Calculated properties

- initially adsorbate-free Mo(100) slab with F added at an areal density of 2.5 nm⁻², recoil ejection of MoF from the surface, kick along the outward normal to the group MoF as a whole with ligands that it shared with its neighbours, which has 9 Mo-Mo and 1 F-Mo bonds to the surface and whose Mo lies 1.67 Å below the highest atom, 0.79 nm² cell at 0 K: RPBE on r2SCAN geometries (remark: the same calculation in r2SCAN missed its lab check on differences between elements' cohesive energies) rigid separation energy of neutral MoF from the surface (no atoms relaxed) 6.78 eV
- IrAl in Pm-3m, #221, V_Al–He complex: PBEsol on rescaled r2SCAN geometries (remark: not checked against measurements; the real crystal is probably full of vacancies, unlike this ideal one) log₁₀(N_vac/N_host) for a trapped He fraction of 0.5 at T = 100 °C -55.7, log₁₀(N_vac/N_host) for a trapped He fraction of 0.5 at T = 400 °C -30.7, log₁₀(N_vac/N_host) for a trapped He fraction of 0.5 at T = 800 °C -19.1
- Pd(100) with one Pd atom 3.9 Å below the surface replaced by Rh: rev-vdW-DF2 (remark: this method missed its lab check on pure metals) E_sub (Rh replacing Pd, solid Rh and Pd as references) 0.25 eV
- GeSe2 glass, reaction Se-Se + CH3OH → Se-OCH3 + H-Se of one molecule with one Se-Se bond, at the bond with the lowest-energy activated complex found: PBE0-D3(BJ) on r2SCAN+rVV10 geometries (remark: barely checked against measurements; a learned potential made the glass; probably about 0.2 eV too low, to judge by coupled cluster on molecules; a higher saddle may lie on the way) transition-state energy above the molecule's lowest state beside the bond 1.76 eV
- INT3 species formed when aqueous H3PO4 cleaves the Ti-O bond of the TiO2 cluster model Ti(OH)3-OTi(OH)3, 1 further explicit water, etchant at 1 mol/L, a path on which the metal first binds the new group; at this point: with the bond whole and a new group other than water on the metal: B3LYP-D4/C-PCM internuclear distance of the scissile Ti–O bond to the leaving group 2.151 Å
- amorphous Ga-Zn-O with Ga:Zn = 1:5, Zn atom (bonded to 4 O at 1.90 to 2.07 Å) (the lower in coupling of 2 such), sample 5, generated by quenching, no defect introduced: r²SCAN (remark: such values missed their lab check; a learned potential made the glass) ⁶⁷Zn quadrupole coupling C_Q (eQV_zz/h) 22.3 MHz, EFG asymmetry parameter η 0.87
- hydrogen solute at the Σ11[1-10](113) symmetrical tilt grain boundary in face-centered cubic silver, one impurity atom per 0.70 nm²: RPBE (remark: the same calculation in r2SCAN missed its lab check) lowest segregation energy, referenced to an interstitial site in bulk Ag (negative values favour segregation) -0.06 eV
- clean Cu2O(111), I atom (bonded to Cu of the surface) of reacted SiH2I2 (split into H2ISi (on Cu and O) and I (on Cu)), θ = 0.81 nm⁻²: PBEsol ΔSCF on r2SCAN+rVV10 geometries (remark: not checked against measurements; another termination may be more stable; the surface is metastable, as it has a lower form; includes a rearrangement of the slab; other products may be lower) EB(I 3d5/2) − EB(I 3d5/2, I bonded to Si in SiH2I2 gas) -2.22 eV